DFT results

When Ge at the Zn position (GeZn) in zinc selenide (charge state +2) is calculated with r²SCAN (remark: such values missed their lab check, which had only other elements), the average change in selenium 3d binding energy from its perfect-crystal value for 4 atoms 2.4 Å from the defect center (initial-state approximation) is 1.51 eV and the average change in zinc 2p binding energy from its perfect-crystal value for 11 atoms 4.1 Å from the defect center (initial-state approximation) is 0.76 eV.